Computed values

Within HSE06, AgO6SbW [P-31c] is found to have an electronic permittivity of 4.41, a refractive index of 2.10, a birefringence of 0.314, a reflectance below the gap of 0.126 and an electronic polarisability of 15.4 Å³ per formula unit.
Ca2ZnZrS5 [Cmc21] was studied in HSE06, where its electronic permittivity equals 5.94, its refractive index equals 2.44, its birefringence equals 0.183, its reflectance below the gap equals 0.175 and its electronic polarisability equals 28.7 Å³ per formula unit.
LiAlO2 [I41/amd] was studied in HSE06, where its electronic permittivity equals 2.99, its refractive index equals 1.73, its birefringence equals 0.009, its reflectance below the gap equals 0.071 and its electronic polarisability equals 2.95 Å³ per formula unit. Experiment gives LiAlO2 (phase not stated) a refractive index of 1.606 (at 589 nm, along c).
Within r2SCAN+U and HSE06, Ca2MnO6Sb [P21/m] is found to have an electronic permittivity of 4.22, an ionic permittivity of 13.5, a refractive index of 2.05, a birefringence of 0.176, a reflectance below the gap of 0.119 and an electronic polarisability of 14.6 Å³ per formula unit.
Within r2SCAN and r2SCAN+rVV10, GeHfSe3 [Pnma] is found to have an electronic permittivity of 8.40, an ionic permittivity of 9.11, a refractive index of 2.90, a birefringence of 0.591, a reflectance below the gap of 0.237 and an electronic polarisability of 22.1 Å³ per formula unit.
AgBiCr2O8 [I-4] was studied in r²SCAN (remark: has imaginary modes), where its electronic permittivity equals 6.81, its refractive index equals 2.61, its birefringence equals 0.180, its reflectance below the gap equals 0.199, its electronic polarisability equals 23.5 Å³ per formula unit and its highest polar longitudinal frequency equals 935 cm-1.
Within HSE06, FNa5O16Si4Sm4 [I-4] is found to have an electronic permittivity of 2.90, a refractive index of 1.70, a birefringence of 0.010, a reflectance below the gap of 0.067 and an electronic polarisability of 34.9 Å³ per formula unit.
Within HSE06, RbS2Tm [R-3m] is found to have an electronic permittivity of 4.35, a refractive index of 2.09, a birefringence of 0.176, a reflectance below the gap of 0.124 and an electronic polarisability of 13.1 Å³ per formula unit.
Within r²SCAN, Ca2O6TiZr [P21/c] is found to have an electronic permittivity of 4.85, an ionic permittivity of 55.8, a refractive index of 2.20, a birefringence of 0.018, a reflectance below the gap of 0.141 and an electronic polarisability of 16.1 Å³ per formula unit.
Within r2SCAN and PBEsol+U, La3AlCrS7 [P21] is found to have an electronic permittivity of 7.43, an ionic permittivity of 12.1, a refractive index of 2.73, a birefringence of 0.022, a reflectance below the gap of 0.214 and an electronic polarisability of 44.9 Å³ per formula unit.
Cr2O8Zr [P-3m1] was studied in HSE06, where its electronic permittivity equals 4.15, its refractive index equals 2.04, its birefringence equals 0.225, its reflectance below the gap equals 0.117 and its electronic polarisability equals 18.4 Å³ per formula unit.
Ga5As2PS3 [Pmm2] was studied in HSE06, where its electronic permittivity equals 7.23, its refractive index equals 2.69, its birefringence equals 0.077, its reflectance below the gap equals 0.210 and its electronic polarisability equals 39.6 Å³ per formula unit.
PtSi3As2 [P1] was studied in r²SCAN, where its electronic permittivity equals 18.8, its ionic permittivity equals 1.87, its refractive index equals 4.34, its birefringence equals 0.294, its reflectance below the gap equals 0.391 and its electronic polarisability equals 22.8 Å³ per formula unit.
AgZr2(PO4)3 [R-3c] was studied in r²SCAN, where its electronic permittivity equals 3.03, its ionic permittivity equals 10.4, its refractive index equals 1.74, its birefringence equals 0.039, its reflectance below the gap equals 0.073 and its electronic polarisability equals 25.0 Å³ per formula unit.
Within r²SCAN, CaP4 [P21/c] is found to have an electronic permittivity of 7.97, an ionic permittivity of 3.05, a refractive index of 2.82, a birefringence of 0.467, a reflectance below the gap of 0.227 and an electronic polarisability of 19.3 Å³ per formula unit.
Within HSE06, AgGaSe2 [P-4m2] is found to have an electronic permittivity of 7.06, a refractive index of 2.66, a birefringence of 0.041, a reflectance below the gap of 0.205 and an electronic polarisability of 15.6 Å³ per formula unit. When AgGaSe2 (I-42d) is measured, the electronic permittivity is 6.8 (298 K) and the size of the birefringence is 0.033 (single crystal, negative (ne < no)). When AgGaSe2 (chalcopyrite, I-42d) is measured, the refractive index is 2.6 (mid-infrared).